Calculated properties

compound; experimental value; theory; resistivity ρ at 300 K [μΩ-cm]
cubic rhenium(VI) oxide; resistivity = 10 μΩ cm (300 K); r²SCAN; 6